a learned potential gives CaRhIr in Imma (pair: Ir Rh) a MLIP-predicted minimum pair-swap energy ΔE_swap of 0.03 eV and an E(lowest other small-cell ordering) − E(this ordering) by MLIP of 0.0 meV/atom.